Simulation summary

| formula | symmetry | method | result |
|---|---|---|---|
| monoclinic Ca$_2$Ag$_6$Sn | C2/m, no. 12 | DFT (r2SCAN) | average partial charge on calcium by Bader partitioning 1.41 e; average partial charge on silver by Bader partitioning -0.39 e; average partial charge on tin by Bader partitioning -0.50 e |
| monoclinic Zr$_2$V$_4$Al$_3$N$_3$ | C2/c, no. 15 | DFT (r2SCAN) | average partial charge on zirconium by Bader partitioning 1.55 e; average partial charge on vanadium by Bader partitioning 0.95 e; average partial charge on aluminum by Bader partitioning -0.52 e; average partial charge on nitrogen by Bader partitioning -1.78 e |
| monoclinic Nd$_3$IrO$_7$ | P2$_1$/c, no. 14 | DFT (r2SCAN) | average partial charge on neodymium by Bader partitioning 2.21 e; average partial charge on iridium by Bader partitioning 2.02 e; average partial charge on oxygen by Bader partitioning -1.24 e |
| monoclinic Ba$_3$InGa$_3$ | C2/m, no. 12 | DFT (r2SCAN) | average partial charge on barium by Bader partitioning 1.11 e; average partial charge on indium by Bader partitioning -0.51 e; average partial charge on gallium by Bader partitioning -0.94 e |
| monoclinic Ba$_2$Si$_3$O$_8$ | P2$_1$, no. 4 | DFT (r2SCAN) | average partial charge on barium by Bader partitioning 1.67 e; average partial charge on silicon by Bader partitioning 3.32 e; average partial charge on oxygen by Bader partitioning -1.66 e |
| Ag9ZnGa2 | P4/mmm | DFT (r2SCAN) | average partial charge on silver by Bader partitioning -0.09 e; average partial charge on zinc by Bader partitioning 0.33 e; average partial charge on gallium by Bader partitioning 0.26 e |
| tetragonal Na$_2$WS$_4$ | I$\bar{4}$2m, no. 121 | r2SCAN+rVV10 | average partial charge on sodium by Bader partitioning 0.88 e; average partial charge on tungsten by Bader partitioning 1.83 e; average partial charge on sulfur by Bader partitioning -0.90 e |
| monoclinic Ni$_3$Te$_4$Se$_2$ | C2/m, no. 12 | DFT (r2SCAN) | average partial charge on nickel by Bader partitioning 0.22 e; average partial charge on tellurium by Bader partitioning 0.07 e; average partial charge on selenium by Bader partitioning -0.47 e |
| CdInVF6 | C2 | r2SCAN+U | average partial charge on cadmium by Bader partitioning 1.50 e; average partial charge on indium by Bader partitioning 1.00 e; average partial charge on vanadium by Bader partitioning 2.11 e; average partial charge on fluorine by Bader partitioning -0.77 e |
| orthorhombic Mn$_6$Ga$_5$Al | Cmmm, no. 65 | DFT (r2SCAN) | average partial charge on manganese by Bader partitioning 0.21 e; average partial charge on gallium by Bader partitioning -0.41 e; average partial charge on aluminum by Bader partitioning 0.77 e |
| C9H6O3OsTe | P21/c | r2SCAN+rVV10 | average partial charge on osmium by Bader partitioning 0.79 e; average partial charge on hydrogen by Bader partitioning 0.01 e; average partial charge on carbon by Bader partitioning 0.27 e; average partial charge on oxygen by Bader partitioning -1.19 e; average partial charge on tellurium by Bader partitioning 0.25 e |
| monoclinic Fr$_2$Cd$_2$S$_3$ | C2/m, no. 12 | r2SCAN+rVV10 | average partial charge on francium by Bader partitioning 0.80 e; average partial charge on cadmium by Bader partitioning 0.87 e; average partial charge on sulfur by Bader partitioning -1.12 e |
| ScAu4Zn3 | P4/mmm | DFT (r2SCAN) | average partial charge on scandium by Bader partitioning 1.69 e; average partial charge on gold by Bader partitioning -0.83 e; average partial charge on zinc by Bader partitioning 0.55 e |
| trigonal CaCO$_3$·H$_2$O | P3$_1$, no. 144 | r2SCAN+rVV10 | average partial charge on calcium by Bader partitioning 1.65 e; average partial charge on hydrogen by Bader partitioning 0.64 e; average partial charge on carbon by Bader partitioning 2.36 e; average partial charge on oxygen by Bader partitioning -1.32 e |
| BaSr3P2Br2 | Cm | r2SCAN+rVV10 | average partial charge on barium by Bader partitioning 1.35 e; average partial charge on strontium by Bader partitioning 1.46 e; average partial charge on phosphorus by Bader partitioning -2.00 e; average partial charge on bromine by Bader partitioning -0.87 e |
| monoclinic C$_{17}$H$_{13}$NO$_4$Ti | P2$_1$, no. 4 | r2SCAN+rVV10 | average partial charge on nitrogen by Bader partitioning -1.38 e; average partial charge on hydrogen by Bader partitioning 0.11 e; average partial charge on titanium by Bader partitioning 1.95 e; average partial charge on carbon by Bader partitioning 0.18 e; average partial charge on oxygen by Bader partitioning -1.24 e |
| rhombohedral Y$_2$GaSe | R$\bar{3}$m, no. 166 | DFT (r2SCAN) | average partial charge on yttrium by Bader partitioning 1.67 e; average partial charge on gallium by Bader partitioning -1.82 e; average partial charge on selenium by Bader partitioning -1.51 e |
| orthorhombic Sr$_3$Mg$_3$Zn$_8$ | Immm, no. 71 | DFT (r2SCAN) | average partial charge on strontium by Bader partitioning 1.31 e; average partial charge on magnesium by Bader partitioning 0.95 e; average partial charge on zinc by Bader partitioning -0.85 e |
| K2Fe2O(C2O4)2Cl2·4H2O | Fdd2 | r2SCAN+U+rVV10 | average partial charge on potassium by Bader partitioning 0.89 e; average partial charge on iron by Bader partitioning 1.88 e; average partial charge on hydrogen by Bader partitioning 0.59 e; average partial charge on carbon by Bader partitioning 1.75 e; average partial charge on oxygen by Bader partitioning -1.22 e; average partial charge on chlorine by Bader partitioning -0.69 e |
| hexagonal Zr$_9$W$_4$B | P6$_3$/mmc, no. 194 | DFT (r2SCAN) | average partial charge on zirconium by Bader partitioning 0.91 e; average partial charge on tungsten by Bader partitioning -1.47 e; average partial charge on boron by Bader partitioning -2.26 e |
| tetragonal EuAm$_3$V$_4$O$_{16}$ | P$\bar{4}$m2, no. 115 | DFT (r2SCAN) | average partial charge on europium by Bader partitioning 2.05 e; average partial charge on americium by Bader partitioning 2.27 e; average partial charge on vanadium by Bader partitioning 2.26 e; average partial charge on oxygen by Bader partitioning -1.12 e |
| CrNi2Rh3 | Cmmm | DFT (r2SCAN) | average partial charge on chromium by Bader partitioning 0.95 e; average partial charge on nickel by Bader partitioning 0.14 e; average partial charge on rhodium by Bader partitioning -0.41 e |
| (NH4)2NbCl6 | Fm-3m | r2SCAN+rVV10 | average partial charge on nitrogen by Bader partitioning -1.13 e; average partial charge on hydrogen by Bader partitioning 0.50 e; average partial charge on niobium by Bader partitioning 2.20 e; average partial charge on chlorine by Bader partitioning -0.65 e |
| cubic Fr$_2$LiAcBr$_6$ | Fm$\bar{3}$m, no. 225 | r2SCAN+rVV10 | average partial charge on francium by Bader partitioning 0.87 e; average partial charge on lithium by Bader partitioning 0.91 e; average partial charge on actinium by Bader partitioning 2.13 e; average partial charge on bromine by Bader partitioning -0.80 e |
| La2AlTe | Cmcm | r2SCAN+rVV10 | average partial charge on lanthanum by Bader partitioning 1.35 e; average partial charge on aluminum by Bader partitioning -1.26 e; average partial charge on tellurium by Bader partitioning -1.44 e |
| Cu5Au6Al | P2/m | DFT (r2SCAN) | average partial charge on copper by Bader partitioning 0.34 e; average partial charge on gold by Bader partitioning -0.61 e; average partial charge on aluminum by Bader partitioning 1.98 e |
| tetragonal Ca$_3$Mg$_2$Al | P4/mmm, no. 123 | DFT (r2SCAN) | average partial charge on calcium by Bader partitioning 1.23 e; average partial charge on magnesium by Bader partitioning -1.00 e; average partial charge on aluminum by Bader partitioning -1.69 e |
| tetragonal Hf$_4$Cr$_4$Si$_7$ | I4/mmm, no. 139 | DFT (r2SCAN) | average partial charge on hafnium by Bader partitioning 1.45 e; average partial charge on chromium by Bader partitioning 0.38 e; average partial charge on silicon by Bader partitioning -1.05 e |
| triclinic C$_7$H$_9$N$_2$O$_4$P | P$\bar{1}$, no. 2 | r2SCAN+rVV10 | average partial charge on carbon by Bader partitioning 0.20 e; average partial charge on hydrogen by Bader partitioning 0.37 e; average partial charge on phosphorus by Bader partitioning 3.87 e; average partial charge on oxygen by Bader partitioning -1.51 e; average partial charge on nitrogen by Bader partitioning -1.27 e |
| orthorhombic YPd$_2$Au$_3$ | Imm2, no. 44 | DFT (r2SCAN) | average partial charge on yttrium by Bader partitioning 1.90 e; average partial charge on palladium by Bader partitioning -0.30 e; average partial charge on gold by Bader partitioning -0.43 e |
| monoclinic C$_{12}$H$_{22}$Br$_2$ | C2/c, no. 15 | r2SCAN+rVV10 | average partial charge on carbon by Bader partitioning -0.01 e; average partial charge on hydrogen by Bader partitioning 0.02 e; average partial charge on bromine by Bader partitioning -0.20 e |
| tetragonal Ba$_2$MnPd$_3$As$_4$ | P$\bar{4}$m2, no. 115 | DFT (r2SCAN) | average partial charge on barium by Bader partitioning 1.30 e; average partial charge on manganese by Bader partitioning 0.82 e; average partial charge on palladium by Bader partitioning -0.38 e; average partial charge on arsenic by Bader partitioning -0.57 e |